Simulation summary

| Crystal | System | Method | Remark | Stable defect charge at E_F − E_V = 0, with E_V that of a-InGaZn4O7 [e] | q(E_F = E_CBM), a-InGaZn4O7 [e] |
|---|---|---|---|---|---|
| V_O with added S near the a-HfO2/a-InGaZn4O7 interface | at a depth of 0.6 Å in amorphous InGaZn4O7 from interface 1 | TASK | one site in one model; shallow levels aren't counted; includes a wider rearrangement of the stack | 4 | 0.00 |
| O-vacancy defect near the interface of an amorphous Al2O3 film on amorphous InGaZn4O7 | at a depth of 0.1 Å in amorphous Al2O3 from interface 1 | HISS | one site in one model; shallow levels aren't counted; a nearby site is lower; a lower state of another sort isn't counted; a lower structure may be missing | 2 | 0.00 |